4H-SiC (P63mc), Cl on C's site next to Sc on Si's site, 4H polytype, charge -1, spin 1/2, on the hexagonal site of C and the quasi-cubic site of Si, about C1 symmetry, nucleus: Sc with 3 C at 2.06 to 2.14 Å and 1 Cl at 2.33 Å, part of the defect, 3.7 Å from the atom with the most spin by HSE06 hybrid DFT (remark: transition-metal guests' couplings missed their lab check) → principal ⁴⁵Sc hyperfine value (smallest in size) 0.76 MHz, principal ⁴⁵Sc hyperfine value (middle in size) -0.76 MHz, principal ⁴⁵Sc hyperfine value (largest in size) -1.46 MHz, core-polarization part of the isotropic ⁴⁵Sc hyperfine coupling -0.82 MHz